First-principles data

Formula	Symmetry	Case	Method	VBM depth below vacuum [eV]
HfSnSe<sub>4</sub>	#12	2D slab, 1-layer-thick film	PBE+D3(BJ)	5.76
(010)-oriented GeSiO<sub>4</sub> surface	#14	8.6 Å thin film	PBE	8.60